DFT results

1. NdZnI (P-3m1): rev-vdW-DF2 density 6.11 g/cm³, energy above competing phases 3 meV/atom, states at Fermi level 0.86 per eV per atom
2. Pd2Bi3Te (P-3m1): r²SCAN+rVV10 density 10.29 g/cm³, energy above competing phases 60 meV/atom, cohesive energy 3.40 eV/atom, states at Fermi level 0.41 per eV per atom
3. InAsTe3 (R3m): r2SCAN meta-GGA density 6.14 g/cm³, energy above competing phases 59 meV/atom, cohesive energy 2.59 eV/atom
4. pyrochlore Y2Cr2O7: r2SCAN meta-GGA density 5.34 g/cm³, cohesive energy 6.16 eV/atom, states at Fermi level 0.329 per eV per atom